orthorhombic La₃NbO₄Se₂F₂ in Pnma, orthorhombic, Vac_O, 4c site (0.28, 0.25, 0.4); r²SCAN with HSE06 band edges (remark: further charges may be stable; By its imaginary polar vibration the perfect crystal would distort at 0 K, and these numbers are for the undistorted form); number of unpaired electrons in the +2 charge state: 0.00; number of unpaired electrons in the +1 charge state: 1; number of unpaired electrons in the 0 charge state: 0.00
pyrochlore Sc₂Si₂O₇ in Fd3̄m, cubic, Ni_Sc; r²SCAN with HSE06 band edges; number of unpaired electrons in the -1 charge state: 2; number of unpaired electrons in the -2 charge state: 1